Calculated properties

compound, case, theory, remark, result
gaseous Co(C2Me2)(CO)2(NO)⁺, "doublet, cation of: (2-butyne)dicarbonyl(nitrosyl)cobalt", ωB97X-D3(BJ), -, minimum Co–C distance between central atom and ligand 1.943 Å; max. central atom-ligand distance d(Co-C) 2.202 Å; R_Co–N 1.800 Å; C-Co-C bond angle 98 deg; smallest C-Co-C2Me2 angle 107 degrees; largest C-Co-C2Me2 angle 112 degrees
Si32C16O48H32 model of organosilicate glass (SiCOH) in which one bridge in four is CH2, "reaction Si-O + H2S → Si-SH + H-O of one molecule with one Si-O bond, lowest found in a search over such bonds", r2SCAN+rVV10, "barely checked against measurements; the glass is a bond-switching model; probably about 0.2 eV too low, to judge by coupled cluster on molecules", energy of the activated complex relative to the free gas and the bare glass 1.43 eV
gallium arsenide (GaAs), "B_Ga–Ga_As complex, in its lowest form at each charge", hybrid DFT (HSE06), the spin is unsure, "(+1/0) charge transition level above the VBM at -1.5% hydrostatic volume change 0.186 eV; (+1/0) charge transition level above the VBM at +1.5% hydrostatic volume change 0.219 eV; ε(+1/0) − E_VBM at +2% (001) biaxial strain, lowest-energy orientation 0.045 eV; thermodynamic transition level (+1/0) relative to the valence band maximum, uniaxial stress along [110] giving -1% strain, energetically preferred orientation 0.125 eV; thermodynamic transition level (+1/0) relative to the valence band maximum, uniaxial stress along [110] giving +1% strain, energetically preferred orientation 0.194 eV"
oxidation of the Si-Si bond in the Si(OH)3-Si(OH)3 cluster (a model for silicon) by the HO2⁻ anion in aqueous medium, "3 further explicit waters, etchant at 1 mol/L, multistep oxidation", PBE0-D3(BJ)/SMD//B3LYP-D4, this method missed its lab check, maximum Gibbs energy rise from the reactants or any minimum to a later transition state at 25 °C 28.8 kJ/mol; log10 of the Eyring rate constant per bond (s⁻¹) at 25 °C and 1 M etchant 7.8